Within PBEsol, Th3Al2 (P4/mbm) (-1.5% biaxial strain in the (001) plane) is found to have a frequency of the lowest Γ-point optical mode (negative values denote imaginary frequencies) of 41.09 cm-1.